Sn on the Si site at the (131) twin boundary in C54 TiSi₂ (Si replaced by the solute 2.7 Å from the plane of the boundary, one solute every 0.73 nm², axes a, b, c in order of increasing length) was studied in r2SCAN meta-GGA (remark: not checked against measurements), where its segregation energy relative to a substitutional site in bulk TiSi₂ (negative = favorable segregation) equals 0.05 eV.